Formula & Method & Interfacial energy [J/m²] \\
\hline
ScNi2Ga/c-BN(001) contact & DFT (r2SCAN) & 2.86 \\